Task: estimate the LC-ωPBE-D3(BJ)/SMD//B3LYP-D4 with no outer waters result for the aqueous conversion of [NbOCl2(OH)(H2O)2] (distorted octahedral, singlet) to [NbOCl2(OH)(H2O)] (square pyramidal, singlet) (balanced with H2O(l)) (remark: not checked against measurements).
Answer: ΔG° at 25 °C 16.8 kJ mol⁻¹

Task: estimate the r2SCAN+rVV10 result for vacancy-compensated Dy-doped Pca2₁ HfO<sub>2</sub>, Dy on 6.25% of cation sites and vacancies on 1.56% of O sites (zero stress, single Hf<sub>30</sub>Dy<sub>2</sub>O<sub>63</sub> SQS, homogeneous polarization switching via the tetragonal phase) (remark: the tetragonal structure is distorted).
Answer: mean distance moved by the anions relative to the cations 0.536 angstrom and effective charge per anion over the polarisation reversal path -1.95 e

Q: What does r2SCAN+rVV10 give for HfBr4 adsorbed on Mo(110), with half a layer of O in threefold hollows (2×1) (coverage 0.89 per nm², intact) (remark: partly dissociated, with a bond stretched by over 18%)?
A: The q<sub>ads</sub> (Bader, net) is 0.12 e and the work function shift upon adsorption is 0.09 eV.

Q: What does rev-vdW-DF2 give for Al(C<sub>2</sub>H<sub>5</sub>)F surface species on an Al<sub>3</sub>Ta(110) slab with aluminum termination?
A: The total net Bader charge summed over the adsorbate atoms is -0.32 e, the Δφ on adsorption at 1.4 nm² per adsorbate is -0.06 eV and the harmonic ν<sub>max</sub> of the adsorbate is 2970 1/cm.

Task: estimate the PBE0-D3(BJ)/SMD//B3LYP-D4 result for the reaction of HBr with GeH<sub>2</sub>(OH)–TeGeH<sub>3</sub> (model compound for GeTe) that cleaves the Ge–Te linkage in aqueous solution (reactants plus 3 explicit H2O, preformed etchant complex conc. 1 M, direct non-adduct route) (remark: this method missed its lab check; the change with temperature is unreliable; the vibrations don't confirm a saddle).
Answer: log₁₀(k<sub>TST</sub>/s⁻¹) per bond (80 °C, [preassociated etchant] = 1 M) 2.8

Task: estimate the r2SCAN-D4//ωB97X-D3(BJ) result for the gas-phase oxidative addition RhCp + CH3CH2I → Rh(C2H5)CpI (remark: the same calculation in ωB97M-V missed its lab check on transition metals' reaction enthalpies).
Answer: Δ<sub>r</sub>H(298 K) -293.0 kJ mol⁻¹

Task: estimate the LDA on r2SCAN geometries result for the antiphase boundary on (110) in GaP in F-43m (after sliding sideways from the ideal structure, with 10×10²⁰ free holes per cm³) (remark: not checked against measurements).
Answer: fault energy per unit area 405 mJ/m²

Q: What does PBEsol give for Si:Hf<sub>0.5</sub>Zr<sub>0.5</sub>O<sub>2</sub>, monoclinic P21/c, with Si on 3.12% of cation sites and uncompensated V_O on 3.12% of O sites (0 GPa, Zr<sub>16</sub>Hf<sub>15</sub>SiO<sub>62</sub> quasirandom supercell, single configuration) (remark: not checked against measurements)?
A: The pseudocubic short-axis length is 5.116 angstrom, the pseudocubic lattice parameter b<sub>pc</sub>, with a<sub>pc</sub> ≤ b<sub>pc</sub> ≤ c<sub>pc</sub> is 5.190 angstrom and the largest pseudocubic lattice parameter is 5.273 angstrom.

Task: estimate the HSE06 result for interstitial H in amorphous In-Ga-Zn-O with an In:Ga:Zn atomic ratio of 1:3:2 (N = 168 atoms, sample 2, E<sub>F</sub> − E<sub>CBM</sub> = 0, with respect to ½H<sub>2</sub>) (remark: a learned potential made the glass; not checked against measurements; includes a lasting rearrangement of the glass).
Answer: formation energy at the energetically preferred site for a hydroxyl beside a pair of trapped electrons, net charge -1 0.23 eV

Task: estimate the B2GP-PLYP-D3(BJ)//ωB97X-D3(BJ) result for the electron-induced ion-pair dissociation of gaseous ZrF<sub>4</sub>(CO) into CO⁺ and ZrF<sub>4</sub>⁻ (remark: not checked against measurements).
Answer: thermodynamic energy threshold E<sub>thr</sub> at 0 K 13.79 eV

Task: estimate the r2SCAN+rVV10 result for monoclinic (P21/c) HfO2 with In on 6.25% of the cation sites and Nb on 6.25% of the cation sites (stress-free, one quasi-random Hf28In2Nb2O64 cell).
Answer: Bader charge of In (average) 2.04 e, Bader charge of Hf (average) 2.72 e, Bader charge of Nb (average) 2.88 e and Bader charge of O (average) -1.34 e

Task: estimate the r²SCAN result for Ge on Zn's site in ZnInGaO4 in R3m.
Answer: QTAIM charge of the Ge atom with the defect in the +2 charge state 2.45 e

Q: What does PBEsol + dilute-defect thermodynamics with r2SCAN vibrations give for a silicon vacancy in Mo<sub>5</sub>Si<sub>3</sub> in I4/mcm, #140 (8-fold site with m.2m symmetry) (remark: the same calculation in r2SCAN missed its lab check on diffusion in compounds)?
A: The log₁₀ of the thermal-equilibrium defect concentration per lattice site at 400 °C at exact stoichiometry is -16.8, the base-10 logarithm of the equilibrium number of defects per lattice site at 400 °C in off-stoichiometric material with 0.2 at.% excess molybdenum is -12.9 and the base-10 logarithm of the equilibrium number of defects per lattice site at 400 °C in off-stoichiometric material with 0.2 at.% excess silicon is -20.8.

Q: What does DD-PBE0 on r2SCAN geometries give for interstitial Ru in amorphous Ga<sub>2</sub>O<sub>3</sub> (q = +4, midgap Fermi level, mean over the most stable site in each supercell) (remark: not checked against measurements; a learned potential made the glass)?
A: The insertion energy relative to an isolated Ru atom is -5.75 eV.

Task: estimate the RPBE-D3//r2SCAN+rVV10 result for GaBr3 adsorbed on α-cristobalite SiO2(101) with 4.9 single silanols per nm² (coverage 0.61 per nm², intact) (remark: the same calculation in r2SCAN+rVV10 missed its lab check; counts from the monomer, though the vapour can be largely dimers).
Answer: E<sub>slab</sub>+ads − E<sub>slab</sub> − E<sub>ads</sub>,free -0.93 eV

Task: estimate the PBE0-D3(BJ)//ωB97X-D3(BJ) result for the gas-phase dissociation Si(tBu)Cl2 → SiCl2 + tBu (remark: not checked against measurements).
Answer: ΔE<sub>diss</sub>(0 K) 1.74 eV

Q: What does r2SCAN+rVV10 give for one Ne atom in amorphous HfSiO4 (at one cell's lowest site, centred 3.04 Å from the nearest atom of the undisturbed glass, closest contact Ne to O 3.05 Å, at rest) (remark: a learned potential made the glass)?
A: The Bader charge on Ne is -0.02 e, the largest shift in position of a host atom is 0.02 angstrom and the strain energy stored in the glass is 0.00 eV.

Task: estimate the r2SCAN+rVV10 result for a free-standing (010) film of 6 cation layers cut from polar orthorhombic (Pca21) ZrO2 (polar axis c, 1×2 cell, bare) (remark: the same calculation in HSE06 missed its lab check; the k-mesh can miss a band edge).
Answer: bulk-referenced IP of the surface with the higher vacuum energy 8.35 eV and IP (bulk VBM, lower-vacuum-level side) 7.64 eV

Task: estimate the ωB97M-V//PBE0-D3(BJ) result for the gas-phase reaction Ru(CO)4(NMe3) → Ru(CO)4 + NMe3 (remark: this method missed its lab check).
Answer: BDE at 298 K 103.8 kJ mol⁻¹, reaction Gibbs energy, Δ<sub>r</sub>G, at T = 298 K and p = 1 bar 48 kJ mol⁻¹, reaction Gibbs energy, Δ<sub>r</sub>G, at T = 500 K and p = 1 bar 8 kJ mol⁻¹ and reaction Gibbs energy, Δ<sub>r</sub>G, at T = 700 K and p = 1 bar -31 kJ mol⁻¹

Task: estimate the CCSD(T)//ωB97X-D3(BJ) result for gaseous MnMe2 (name: dimethylmanganese).
Answer: vertical ionization potential 8.82 eV

Task: estimate the HISS result for Sn_Ga with added H near the a-Al<sub>2</sub>O<sub>3</sub>/a-InGaZnO<sub>4</sub> interface (depth in a-InGaZnO<sub>4</sub> = 0.6 Å, relative to interface 1) (remark: one site in one model; the glass itself may hold the carrier; includes a wider rearrangement of the stack; the same calculation in HSE06 missed its lab check).
Answer: +2/0 trap level above the valence band edge of amorphous InGaZnO<sub>4</sub> 3.33 eV

Q: What does transition-state theory on HSE06-D3(BJ)//r2SCAN+rVV10 with a ωB97M-V cluster correction give for the reaction Si3H8(g) → Si3H7* + H* (dissociative adsorption) at the two atoms of one dimer (bare Si and bare Si) on otherwise H-passivated Si(001)-(2 × 1) surface (lateral cell size 2.36 nm²) (remark: r2SCAN+rVV10 missed its lab check on barriers)?
A: The log10(r/s⁻¹) per free site from the gas at 1 Torr and 400 °C is 3.6, the log10(r/s⁻¹) per free site from the gas at 1 Torr and 600 °C is 2.8, the log10(r/s⁻¹) per free site from the gas at 1 Torr and 800 °C is 2.4, the log10(r/s⁻¹) per free site from the gas at 1 Torr and 1000 °C is 2.1, the log10 of the rate constant (s⁻¹) for reaction from the adsorbed state at 400 °C is 10.8 and the log10 of the rate constant (s⁻¹) for reaction from the adsorbed state at 600 °C is 11.1.

Task: estimate the transition-state theory on optB88-vdW//r2SCAN+rVV10 result for the reaction HfCl4 → HfCl3* + Cl* at a full inhibitor layer of butanethiol (bound by BuSH + OH* → C4H9S* + H2O; 3.3 per nm²) on OH-terminated amorphous HfO<sub>2</sub> (6.7 OH nm⁻²) (1.19 nm² surface unit cell, gas-phase pressure of 10 Pa) (remark: not checked against measurements; an unconfirmed saddle; one patch of a glass that a learned potential made; the product can fall back, so it assumes a further step that takes 1 s; with estimated vibrations).
Answer: log10 of the net turnover frequency in s⁻¹ at 150 °C, neglecting competing reactions -8.6, log10 of the net turnover frequency in s⁻¹ at 250 °C, neglecting competing reactions -7.0 and log10 of the net turnover frequency in s⁻¹ at 350 °C, neglecting competing reactions -7.7

Q: What does r2SCAN+rVV10 give for wurtzite AlN with Zn on 12.5% of the cation sites and Si on 12.5% of the cation sites (stress-free, one quasi-random Al36Zn6Si6N48 cell, single domain)?
A: The e33 (clamped-ion) is -0.52 C/m2, the internal-strain contribution to the piezoelectric constant e33 is 1.79 C/m2 and the clamped-ion elastic constant C33 is 486 GPa.

Task: estimate the optB88-vdW//rev-vdW-DF2 result for the ring-opening step cyclo[CCCH(O)CHCHCH]* -> CHCHCHCCCHO* on the Ru(10-11) surface (remark: the same calculation in rev-vdW-DF2 missed its lab check).
Answer: activation energy from the adsorbed reactant 0.81 eV

Task: estimate the r2SCAN+rVV10 result for Te substituting for Se in free-standing monolayer GaSe (remark: such values missed their lab check).
Answer: (0/1+) donor level above the valence band -0.31 eV, (0/1+) donor level below the conduction band 2.90 eV and (+1/0) charge transition level relative to the vacuum level -6.39 eV

Q: What does r2SCAN-D4//ωB97X-D3(BJ) give for the gas-phase ion-pair formation e⁻ + Rh(MeCp)(CO) → Rh(MeCp)⁻ + CO⁺ + e⁻ (remark: not checked against measurements; a ground state's spin is unsure)?
A: The thermodynamic energy threshold E<sub>thr</sub> at 0 K is 15.49 eV.

Task: estimate the HSE06 result for interstitial H in amorphous Ga-Zn oxide (Ga:Zn = 1:2) (mean over 12 sites with 2 Zn around the site) (remark: a learned potential made the glass; not checked against measurements; in r2SCAN it would probably ionise first at some sites; a larger cell would probably lower r2SCAN's barrier at some sites).
Answer: lowest single-hop barrier from metal-bound H to hydroxyl, charge state -1 1.30 eV

Q: What does ωB97M-V//ωB97X-D3(BJ) give for the gas-phase dissociative ionization e⁻ + Si(nPr)(OMe)2 → Si(nPr)(OMe) + OCH3⁺ (rearranged) + 2 e⁻ (remark: not checked against measurements)?
A: The thermodynamic energy threshold E<sub>thr</sub> at 0 K is 10.36 eV.

Task: estimate the PBE0-D3(BJ)//ωB97X-D3(BJ) result for gaseous MnBr (name: manganese monobromide) (remark: the quintet is spin-contaminated, so the true gap may differ much).
Answer: E<sub>el</sub>(quintet) − E<sub>el</sub>(septet) 0.66 eV

Q: What does rev-vdW-DF2 give for C2H5 adsorbed on Co/Si-terminated CoSi2(110)?
A: The shortest interfacial C–Si bond, adsorbate C to surface Si is 1.93 angstrom, the intra-adsorbate C–H bond length is 1.10 angstrom and the adsorbate C–C bond length is 1.53 angstrom.

Q: What does spin-polarized r2SCAN+rVV10 on geometries relaxed without spin give for a short-circuited TiN(111)/HfO<sub>2</sub>(001)/TiN(111) capacitor with a polar Pca2_1 film and Ti-terminated electrodes (single-domain slab with 6 cation planes, rock-salt-structured TiN strained to match it, abrupt contacts, P = 0 for cubic fluorite) (remark: the same calculation in HSE06 missed its lab check; the film is so thin that its interfaces distort its middle)?
A: The Φ<sub>n</sub> (P pointing away from the interface) is 1.11 eV, the Φ<sub>n</sub> (P pointing toward the interface) is 1.19 eV, the p-type SBH (polarization away from the interface) is 3.84 eV and the hole injection barrier at the electrode to which the polarization points is 3.76 eV.